| formula | system | method | remark | nuclear quadrupole coupling constant C_Q of ¹⁷O [MHz] |
|---|---|---|---|---|
| amorphous In-Ga-Zn oxide (In:Ga:Zn = 1:1:4) | O atom (bonded to 1 Ga and 3 Zn at 1.86 to 2.10 Å), defect-free, quenched sample 2 | LAK on r²SCAN geometries | such values missed their lab check; a learned potential made the glass; the sign means little, as η is near 1 | -2.71 |